First-principles data

Compound, Symmetry, Case, Method, Remark, Result
Nb3MoS8, "R3m, No. 160", -3% (0001) biaxial strain, HSE06+D3(BJ), -, volume per atom 16.6 Å³/atom
LaRu2GeP, "I4mm, No. 107", "+2% (001) biaxial strain, out-of-plane dimension fixed", hybrid DFT (HSE06), without LO-TO splitting, highest phonon wavenumber at q = 0 (without LO–TO splitting) 334 cm⁻¹
KNaBa2Br6, R3, -1.5% biaxial strain in the (0001) plane, DFT (r2SCAN), without LO-TO splitting, highest phonon wavenumber at q = 0 (without LO–TO splitting) 141 cm⁻¹
MgPb4SSe4, R3m, -, DFT (r2SCAN), -, conduction-band effective mass 0.76 m_e
pentalithium gallate (Li5GaO4), "P2/m, No. 10", -, DFT-PBEsol, -, lowest Γ-point phonon frequency excluding acoustic modes (imaginary reported as negative) 139.1 cm⁻¹; mean clamped-ion dielectric constant 3.443; long-wavelength refractive index n_∞ averaged over polarisation directions 1.855
La2CrMoO8, "C2, No. 5", -, DFT (r2SCAN), doubtful: the cell and its end members may not have kept one structure, ΔH_mix relative to LaMoO4 (C2/c) and LaCrO4 (C2/c) -54.78 meV per atom
La4Se3SCl4, Pm, "+2.4% biaxial strain in the (001) plane, other dimensions held", PET-OMat-S (machine-learned potential), -, "strain energy 10.74 meV per atom; average in-plane normal stress (+ tensile, − compressive) 2.603 GPa"
Na3Ir3SeS5, "Cm, No. 8", -, DFT-PBEsol, -, volume per atom 18.0 Å³/atom
AgCd2AlSe4, "I-42m, No. 121", -, optB88-vdW, -, enthalpy of formation -0.65 eV per atom
Na2CdZn3AlGaSe8, "P1, No. 1", -, DFT (r2SCAN), -, volume per atom 25.5 Å³/atom
HfTiVN3, "Imm2, No. 44", -, TM, -, volume per atom 10.0 Å³/atom
NiSbSe, Pmn21, -, r²SCAN+rVV10, -, density of states within about 0.2 eV of the Fermi energy 0.565 states/eV per atom
Mg2Pb2SnS5, "R3m, No. 160", -, hybrid DFT (HSE06), -, conduction-band effective mass 0.32 m_e
Ca2HfTaSb4, P2/m, -, DFT-PBEsol, -, "density of states within about 0.2 eV of the Fermi energy 0.490 states/eV per atom; Voigt–Reuss–Hill shear modulus 32.63 GPa; polycrystalline Young's modulus (Hill) 83.86 GPa; Hill-averaged Poisson ratio 0.285; longitudinal acoustic velocity (polycrystalline average) 3.831 km s⁻¹; speed of sound (shear waves, polycrystal) 2.100 km s⁻¹"
CrCo3Ni, "Cm, No. 8", -, mBEEF, doubtful: it includes the strain energy of another functional's geometry, ΔH_mix relative to CrCo4 (I4/m) and CrNi4 (I4/m) 82.36 meV per atom
HfSSe, "P3m1, No. 156", -1% (0001) biaxial strain, r²SCAN+D3(BJ), -, "strain energy 2.455 meV per atom; average in-plane normal stress (+ tensile, − compressive) -1.685 GPa"
Mg2YSi2, "P4/mmm, No. 123", +0.8% (001) biaxial strain, hybrid DFT (HSE06), -, lowest Γ-point phonon frequency excluding acoustic modes (imaginary reported as negative) 141.4 cm⁻¹
Cu2In4SbPTe4, "C222, No. 21", -, PET-OMat-S (machine-learned potential), -, volume per atom 31.2 Å³/atom
TiMoSiC3, "P3m1, No. 156", -, PET-OMat-S (machine-learned potential), -, enthalpy of formation 0.07 eV per atom
BaCa2LaNi, "P4/mmm, No. 123", -, optB88-vdW, -, volume per atom 35.2 Å³/atom
BeZn2STe2, "P6_3mc, No. 186", +3% (11-20) biaxial strain, HSE12s, -, "computed direct gap E_g,dir 1.197 eV"
W2TiMoSe8, "Pmm2, No. 25", sheared by +1.5% between the [010] and [100] axes, r²SCAN+rVV10, -, density of states within about 0.4 eV of the Fermi energy 0.293 states/eV per atom; strain energy 0.192 meV per atom; shear stress 0.195 GPa
L12 Pt3Al, -, "-2.25% uniaxial deformation along [111], cell otherwise fixed", MACE-MPA-0 (machine-learned potential), -, strain energy 9.949 meV per atom; uniaxial tensile stress (negative in compression) -9.718 GPa
KNaAu2S2, "Amm2, No. 38", -, DD-r²SCANH, -, computed band-gap energy 3.51 eV